Simulation summary

According to DFT-HSE06, Os incorporated on the Zr sublattice in monoclinic O2Zr (charge +1, spin 3/2, about C1 symmetry, nucleus: O with 1 Os at 1.94 Å and 2 Zr at 2.12 to 2.13 Å, 1.94 Å from the atom with the most spin) has a ¹⁷O isotropic hyperfine coupling constant of -3.43 MHz, an anisotropic part b of the ¹⁷O hyperfine interaction (A∥ = a_iso + 2b) of -3.82 MHz, an electric quadrupole interaction constant eQV_zz/h of O-17 of -4.11 MHz, an EFG asymmetry parameter η of 0.39, a spin density integrated over the atom's Voronoi cell of 0.107 electrons and an integrated s spin density inside the atomic PAW sphere of 0.002 electrons.

At the DD-PBE0 on HSE06 geometries level, a defect pair of Ti incorporated on the Hf sublattice and an O interstitial in baddeleyite-type HfO2 (charge +1, spin 1/2, about C1 symmetry, nucleus: O with 3 Hf at 2.06 to 2.12 Å and 1 O at 2.22 Å, 2.22 Å from the atom with the most spin) shows a ¹⁷O isotropic hyperfine coupling constant of -27.2 MHz, an anisotropic part b of the ¹⁷O hyperfine interaction (A∥ = a_iso + 2b) of -27.5 MHz, an electric quadrupole interaction constant eQV_zz/h of O-17 of -1.58 MHz and a spin density integrated over the atom's Voronoi cell of 0.161 electrons.

According to PBEsol on HSE06 geometries, Mg on Al's site next to interstitial H in theta-Al2O3 (C2/m) (charge +1, spin 1/2, on the Al site with 6 O at a mean 1.93 Å, about C1 symmetry, nucleus: O with 3 Al at 1.77 to 1.87 Å, 2.63 Å from the atom with the most spin) (remark: HSE06, which gave the structure, may spread the hole too far) has a ¹⁷O isotropic hyperfine coupling constant of -6.83 MHz, an anisotropic part b of the ¹⁷O hyperfine interaction (A∥ = a_iso + 2b) of -12.1 MHz, an electric quadrupole interaction constant eQV_zz/h of O-17 of 2.87 MHz and a spin density integrated over the atom's Voronoi cell of 0.075 electrons.